The (11-20) surface of CaHCl (space group P63/mmc) (5.8 Å film) was studied in PBE+D3(BJ), where its CBM depth below vacuum equals 1.70 eV.
trigonal ordered Ga$_{0.5}$Al$_{0.5}$As$_{0.5}$Sb$_{0.5}$(11$\bar{2}$0) (space group P3m1) (4.2 Å slab) was studied in HSEsol, where its ionisation energy equals 5.85 eV.
Within optB88-vdW, a substitutional W dopant ($\mathrm{W_{Mo}}$) in bcc Mo (12.5% W doping) is found to have a density of states within about 0.4 eV of the Fermi energy of 0.615 states/eV per atom.
Within PBE0@PBE, trigonal ordered Cd$_{0.5}$Zn$_{0.5}$S(11$\bar{2}$0) (space group P3m1) (3.9 Å slab) is found to have a CBM depth below vacuum of 2.92 eV.
Within GGA-PBEsol, a Ge substitutional on Ga ($\mathrm{Ge_{Ga}}$) (site 2 of 2) in monoclinic InGa$_2$Al$_3$P$_6$ (space group Pm) (1 out of 4) (remark: doubtful) is found to have a ΔE$_{sub}$ of 1.47 eV.
A neutral Mg vacancy (6-fold site) in CaMg2 (space group P63/mmc) (36-atom cell, Mg-rich) was studied in r²SCAN (remark: doubtful), where its energy of formation equals 1.10 eV.
Within HSE06@PBE, orthorhombic InAl$_2$P$_3$(100) (space group Cmc2$_1$) (6.0 Å slab) is found to have a theoretical band gap of 2.04 eV.
The (010) surface of SnSiO4 (space group Cmmm) (12.8 Å film) was studied in LDA, where its theoretical minimum direct band gap equals 1.694 eV.